At the MACE-MPA-0 (machine-learned potential) level, tetragonal HfTiSr2O6 (I4/m) shows a frequency of the lowest Γ-point optical mode (negative values denote imaginary frequencies) of -39.72 cm-1.

At the PET-OMAD-S (machine-learned potential) level, orthorhombic In2Sc5N7 (Immm) shows a frequency of the lowest Γ-point optical mode (negative values denote imaginary frequencies) of 93.11 cm-1.

According to MACE-MPA-0 (machine-learned potential), rhombohedral SnSc2SrO6 (R32) has a frequency of the lowest Γ-point optical mode (negative values denote imaginary frequencies) of -175.8 cm-1.

At the r2SCAN meta-GGA level, tetragonal PtBaSi3 (I4mm) (-1.5% uniaxial strain along [001]) shows a frequency of the lowest Γ-point optical mode (negative values denote imaginary frequencies) of 118.8 cm-1.

According to GGA-PBE, a freestanding sheet of scandium(III) telluride has a frequency of the lowest Γ-point optical mode (negative values denote imaginary frequencies) of 45.30 cm-1.

According to DFT-LDA, ZrN (P63/mmc) (+1.5% biaxial strain in the (0001) plane) has a frequency of the lowest Γ-point optical mode (negative values denote imaginary frequencies) of 179.8 cm-1.

According to DFT-LDA, tetragonal ZnMgO2 (P4/mmm) (+2% uniaxial strain along [100], other dimensions held) has a frequency of the lowest Γ-point optical mode (negative values denote imaginary frequencies) of 178.9 cm-1 and a mean clamped-ion dielectric constant of 4.200.

At the r2SCAN+D3(BJ) level, rhombohedral InSbSe3 (R3m) (-0.75% biaxial strain in the (0001) plane) shows a frequency of the lowest Γ-point optical mode (negative values denote imaginary frequencies) of 43.71 cm-1.

According to GGA-PBEsol, tetragonal ZnNaAs (P4/nmm) (+2.25% biaxial strain in the (001) plane, other dimensions held) has a frequency of the lowest Γ-point optical mode (negative values denote imaginary frequencies) of 47.61 cm-1.

According to SevenNet-0 (machine-learned potential), hexagonal Mn2CO (P-6m2) has a frequency of the lowest Γ-point optical mode (negative values denote imaginary frequencies) of -44.59 cm-1.

At the PET-MAD-S 1.6+D3(BJ) (machine-learned potential) level, CaZnPI (R3m) (remark: doubtful: it relaxed to a cell whose proportions differ from the given one's by over 8%) shows a frequency of the lowest Γ-point optical mode (negative values denote imaginary frequencies) of 72.60 cm-1.

According to SevenNet-0 (machine-learned potential), tetragonal Ni4Cr (I4/m) has a frequency of the lowest Γ-point optical mode (negative values denote imaginary frequencies) of 174.0 cm-1.

At the PBE+D3 level, trigonal selenium (P3_121) shows a frequency of the lowest Γ-point optical mode (negative values denote imaginary frequencies) of 111.5 cm-1.

At the CHGNet 0.3.0 (machine-learned potential) level, matlockite-type BaFBr shows a frequency of the lowest Γ-point optical mode (negative values denote imaginary frequencies) of 64.04 cm-1.

At the GGA-PBE level, cubic AlOs2Ta (Fm-3m) (on the lattice of VOs2Al) shows a frequency of the lowest Γ-point optical mode (negative values denote imaginary frequencies) of 195.9 cm-1.

According to GGA-PBE, rhombohedral Sn2SeTe (R-3m) (at 6 GPa) has a frequency of the lowest Γ-point optical mode (negative values denote imaginary frequencies) of 62.61 cm-1.